Formula	Space group	Method	Remark	Enthalpy of mixing ΔH_mix from the I-4 end members AuCuIn2Te4 and AuCuAl2Te4 [meV atom⁻¹]
Au2Cu2AlIn3Te8	C2	DFT-LDA	doubtful: it includes the strain energy of another functional's geometry	5.457
AuCuAlInTe4	C2	vdW-DF3-opt2	doubtful: it includes the strain energy of another functional's geometry	6.424